DFT results

Within SG4, the (010) surface plane of Ca1 Nb2 O6 [C2/m] (5.7 Å thin film) is found to have an IP of 6.39 eV.
Within HISS, Pd4 Pt2 Ti1 Zr1 [P4/mmm] (remark: doubtful: the average over energy may be far from the value at the Fermi level itself, and can even change the other way) is found to have a DOS within ~0.4 eV of E_F of 0.205 states/eV per atom.
Within optPBE-vdW, the (101) surface plane of Ba3 O6 Ti2 [I4/mmm] (11.7 Å thin film) (remark: doubtful: it includes the strain energy of another functional's geometry) is found to have a surface energy σ of 0.90 J m-2.
The (112̄0) surface plane of Mg1 Pb1 Se2 [R3m] (12.0 Å thin film) was studied in LDA, where its EA equals 3.54 eV.
SrCuRhSb2 [P4/nmm] was studied in WC, where its cell volume per atom equals 22.3 A^3/atom.
Within r2SCAN+D4, the (100) surface plane of As4 B2 In3 P1 [Imm2] (7.6 Å thin film) is found to have a work function Φ of 4.51 eV.
Within r2SCAN+SOC, the (10-11) surface of IrRhPd [P-3m1] (9.2 Å film) is found to have a DOS within ~0.2 eV of E_F of 1.371 states/eV per atom.
Within HSE06, Ca2 Cu1 Ge2 [C2/m] is found to have a DOS within ~0.4 eV of E_F of 0.271 states/eV per atom.
Within PET-OMat-S (machine-learned potential), Li substituting for Zn in Ag5ZnSb [P4/mmm] (1 in 4) is found to have a ΔE_sub of -0.48 eV.
Pb_Nb (12-fold site) in Nb5 Te4 [I4/m] (1 in every 15 substituted) was studied in r²SCAN, where its unit-cell edge length a equals 10.47 Å, its c-axis length equals 3.775 Å, its ⟨d_NN⟩ (dopant site, 12-fold coordination) equals 3.010 Å and its change in cell volume per atom equals 3.931 %.
Within r²SCAN, Au_Pd (6-fold site) in Al1 Lu1 Pd1 [P31m] (1 in every 9 substituted) is found to have a unit-cell edge length a of 6.944 Å, a c-axis length of 4.093 Å, a ⟨d_NN⟩ (dopant site, 6-fold coordination) of 2.667 Å and a change in cell volume per atom of 0.483 %.
Fe_Ir in Ca3 Ge4 Ir2 [C2/m] (1 in every 8 substituted) was studied in PBEsol, where its unit-cell edge length a equals 10.87 Å, its lattice parameter b equals 4.284 Å, its c-axis length equals 8.111 Å, its ⟨d_NN⟩ (dopant site, 4-fold coordination) equals 2.335 Å and its change in cell volume per atom equals -0.625 %.
Within LDA, N_C in C3 O1 Sc8 Se3 [R3̄m] (1 in every 6 substituted) (remark: doubtful: it includes the strain energy of another functional's geometry) is found to have a ΔE_sub of -3.01 eV.
ZnGaNO [Pca21] was studied in SOGGA, where its calculated max. energy gap near E_F equals 1.212 eV and its calculated E_LUMO − E_HOMO equals 1.212 eV.
The (11-20) surface of CaPtP [P63/mmc] (6.0 Å film) was studied in r2SCAN+SOC, where its DOS within ~0.2 eV of E_F equals 1.013 states/eV per atom.
Within HSE06+D3, Mo2 S3 Te1 [C2/m] is found to have a calculated minimum direct energy gap of 1.829 eV.
Pd_Si (site 3 of 3) in Ba1 Si2 [Pnma] (1 in every 16 substituted) was studied in HSE06 (remark: doubtful: it includes the strain energy of another functional's geometry), where its ΔE_sub equals 0.61 eV.
Within r2SCAN+D4, Br_Se in Cu1 K1 Se1 [P6₃/mmc] (1 in every 8 substituted) is found to have a ΔE_sub of 1.42 eV.
Within SevenNet-0 (machine-learned potential), KTlS [P21/m] is found to have a Hill shear modulus of 4.52 GPa, a Hill-averaged Young's modulus of 12.04 GPa, a ν_H of 0.333, a polycrystalline longitudinal sound velocity of 2.025 km s⁻¹, a v_t (polycrystal) of 1.013 km s⁻¹ and a Debye temperature from elastic constants of 103.8 K.
As3 Cd4 P5 [P1] was studied in r²SCAN, where its cell volume per atom equals 24.9 A^3/atom.
Vac_Se× in Nb2 S1 Se1 Te2 [P3m1] (24-atom cell, chemical potentials of the pure elements) was studied in MACE-MPA-0 (machine-learned potential) (remark: doubtful: it includes the strain energy of another functional's geometry), where its energy of formation equals 2.80 eV.
Ti2CrIr [P4/mmm] was studied in r2SCAN+rVV10 (remark: doubtful: a missing or small moment may come from starting with too little spin, or none), where its DOS within ~0.4 eV of E_F equals 0.815 states/eV per atom.
Within r²SCAN, Cr_W in orthorhombic WP₂ (1 in every 12 substituted) is found to have a ΔE_sub of 0.44 eV.
Within WC, the (110) surface plane of Mg2 Ti1 Zr1 [P4mm] (6.3 Å thin film) is found to have a work function Φ of 3.49 eV.
The (100) surface plane of As3 In5 P2 [C2] (4.7 Å thin film) was studied in HSE06, where its IP equals 4.95 eV.
A neutral Ni vacancy (site 2 of 3) in Ni5Cu3 [R-3m] (32-atom cell) was studied in PBEsol, where its DOS within ~0.4 eV of E_F equals 1.337 states/eV per atom, its near-E_F spin polarization equals -36.07 %, its total magnetic moment per cell equals 7.331 Bohr magnetons and its maximum site-projected spin moment equals 0.443 Bohr magnetons.
A neutral In vacancy (site 1 of 4) in In5Al3N8 [Pm] (32-atom cell, from the pure elements) was studied in r2SCAN+D4 (remark: doubtful: it includes the strain energy of another functional's geometry), where its energy of formation equals 6.23 eV.
Within HSE06, Al1 Hf2 N1 [R3̄m] is found to have a calculated band gap E_g of 0.00 eV.
Within PET-OMAD-S (machine-learned potential), Zn_In (site 2 of 2) in Bi1 In3 Te4 [Pmmn] (1 in every 12 substituted) is found to have a ΔE_sub of 0.32 eV.
C substituting for N (site 1 of 2) in CoN2O2I [Pnma] (1 in 16) was studied in HSE06+D3(BJ) (remark: doubtful: it includes the strain energy of another functional's geometry), where its ΔE_sub equals -3.71 eV.
The (100) surface plane of As1 Ir1 Zr1 [Imm2] (8.3 Å thin film) was studied in r2SCAN+rVV10, where its work function Φ equals 4.40 eV.
Within r²SCAN, the (110) surface plane of Co1 Ga1 Li1 Ta1 [F4̄3m] (10.3 Å thin film) is found to have a work function Φ of 3.45 eV.